With GGA-PBEsol, we obtain for rhombohedral HfHgCl6 (R-3) (uniaxial strain ∥ [0001]: +4.5%) (remark: without LO-TO splitting) a highest phonon wavenumber at q = 0 (without LO–TO splitting) of 331 1/cm.